Task: estimate the DFT (r2SCAN) result for KCa(CO3)F (P-6m2) (remark: without LO-TO splitting).
Answer: top zone-centre optical mode 1475 cm⁻¹

Task: estimate the DFT (r2SCAN) result for ordered Ba0.5Ca0.5TiO3 (R3) (remark: without LO-TO splitting).
Answer: top zone-centre optical mode 813 cm⁻¹

Task: estimate the DFT (r2SCAN) result for RbNa2B3O6 (C2/c) (remark: without LO-TO splitting).
Answer: top zone-centre optical mode 1560 cm⁻¹

Q: What does r2SCAN+rVV10 give for monoclinic ZnSiO3 pyroxene (remark: without LO-TO splitting)?
A: The top zone-centre optical mode is 1059 cm⁻¹.